First-principles data

Crystal  System  Theory  Remark  Result
clean Ti(0001)  N atom (in C5H14NSi; bonded to 2 C and Si, and to Ti of the surface) of reacted SiMe3(NMe2) (split into C5H14NSi (on Ti) and H (on Ti)), coverage 0.84 × 10¹⁴ cm⁻²  r²SCAN ΔSCF on r²SCAN+rVV10 geometries  not checked against measurements; other products may be lower  core-level N 1s binding-energy shift (relative to N bonded to 2 C and Si in gaseous SiMe3(NMe2), after adding the adsorbate-free surface's work function) 0.26 eV; initial-state part of the N 1s shift (relative to N bonded to 2 C and Si in gaseous SiMe3(NMe2), after adding the adsorbate-free surface's work function) 2.94 eV; final-state (screening) part of the N 1s shift (relative to N bonded to 2 C and Si in gaseous SiMe3(NMe2), after adding the adsorbate-free surface's work function) -2.68 eV
N on O's site in amorphous In-Ga oxide (In:Ga = 1:5)  at an O site originally bonded to Ga at 1.84 Å, Ga at 1.91 Å, Ga at 1.95 Å  r²SCAN  a learned potential made the glass; not checked against measurements, and a related check on crystals missed; the RPA puts such levels lower in energy; one site in one model  transition level below conduction band (+1/-1) 1.19 eV
V_O near the orthorhombic Hf₀.₅Zr₀.₅O₂(100)/amorphous Al₂O₃ interface  2.1 Å into the orthorhombic Hf0.5Zr0.5O2 from interface 1, at a site bonded to 2 Hf + 1 Zr, Fermi level at the VBM of orthorhombic Hf0.5Zr0.5O2, against O2 molecules  HSE  one site in one model; not checked against measurements  formation energy (charge +2) -2.32 eV; formation energy (charge +1) 1.79 eV; formation energy (charge 0) 6.22 eV; formation energy (charge -1) 11.74 eV; formation energy (charge -2) 16.88 eV
amorphous In-Ga mixed oxide with a molar In-to-Ga ratio of 1:2  In atom (neighbours O at 2.09, 2.12, 2.13, 2.26, 2.35 and 2.62 Å; nearest metal Ga at 3.10 Å; 5.3 Å from the defect) at an O vacancy (charge +1; the missing O was bonded to 1 In and 2 Ga; nearest metals Ga at 2.0 Å, In at 2.0 Å, Ga at 2.5 Å, Ga at 3.0 Å and Ga at 3.4 Å)  HSE06 on r²SCAN geometries  not checked against measurements; a learned potential made the glass; this method's Ga and In couplings were 30 to 70% too small in two measured radicals; the isotropic part lacks core polarization; this form is never the stable one in HSE06  isotropic ¹¹⁵In hyperfine coupling 82.4 MHz; principal ¹¹⁵In hyperfine value (smallest in size) 81.1 MHz; principal ¹¹⁵In hyperfine value (middle in size) 81.2 MHz; principal ¹¹⁵In hyperfine value (largest in size) 84.7 MHz